First-principles data

According to r2SCAN+rVV10, a gain peak (mostly the Si-H stretch of SiH bonded to three Si) in the infrared difference spectrum (after less before, reacting groups only, field normal to the surface, 20 cm-1 line width) of the step SiHCl3(g) → SiCl3* + H* (at the two atoms of one dimer (bare Si and bare Si)) on bare silicon (001) surface with a 2×1 reconstruction (lateral cell size 2.4 nm²) (remark: the product may have lower forms) has a harmonic wavenumber of 2168 cm-1.
According to r2SCAN+rVV10, the band of the torsion of OH bonded to Si (mixed with the bend of OH bonded to Hf; one mode per cell) at the reacting site after the step Hf-O-H* + SiH3(NiPr2) → Hf-O-SiH3* + HNiPr2 (earlier: HfCl4 binds at O-H and loses Cl as HCl, then H2O replaces the grafted group's Cl with OH, releasing HCl (three times)) on α-cristobalite SiO2(101) with 4.9 single silanols per nm² (1.6 nm² cell) (remark: such values missed their lab check in r2SCAN+rVV10; the product may have lower forms) has a harmonic wavenumber of 822 cm-1 and a harmonic wavenumber with D in place of H of 598 cm-1.